formula, case, theory, remark, result
amorphous In-Ga mixed oxide with a molar In-to-Ga ratio of 2:1, O atom (of those within 4 Å) whose 1s level changes most at an O vacancy holding one H (charge +1), r2SCAN ΔSCF, not checked against measurements; a learned potential made the glass; some sites aren't minima in HSE06; some sites include a lasting rearrangement of the glass, "O 1s XPS BE shift variability between sites (1 SD, n = 24) 0.38 eV"
amorphous In-Ga-Zn-O (In:Ga:Zn = 5:1:3), O atom (of those within 4 Å) whose 1s level changes most at an O vacancy holding one H (charge +1), LAK ΔSCF on r2SCAN geometries, not checked against measurements; a learned potential made the glass; some sites aren't minima in HSE06; some sites include a lasting rearrangement of the glass, "O 1s XPS BE shift variability between sites (1 SD, n = 18) 0.38 eV"
amorphous In-Ga-Zn-O (In:Ga:Zn = 4:2:3), hydroxyl's O at interstitial H (charge -1; with two electrons trapped on metals), LAK ΔSCF on r2SCAN geometries, a learned potential made the glass; most sites may ionize in a larger cell; some sites include a lasting rearrangement of the glass; most sites are probably less stable than at charge +1, "O 1s XPS BE shift variability between sites (1 SD, n = 24) 0.44 eV"
amorphous In-Ga-Zn oxide (In:Ga:Zn = 3:1:1), hydroxyl's O at interstitial H (charge -1; with two electrons trapped on metals), LAK ΔSCF on r2SCAN geometries, a learned potential made the glass; most sites may ionize in a larger cell; some sites aren't minima in HSE06; most sites include a lasting rearrangement of the glass; most sites are probably less stable than at charge +1, "O 1s XPS BE shift variability between sites (1 SD, n = 33) 0.51 eV"